{"formula": "Rb2AsF5", "sg": "I4mm", "xc": "PBEsol", "remark": "doubtful", "hole eff. mass (directional harmonic avg.) [m_e]": 6.370}
{"formula": "RbAuSeTe2", "sg": "C2/c", "xc": "r²SCANh", "calculated lowest direct band-gap energy E_dir [eV]": 1.402}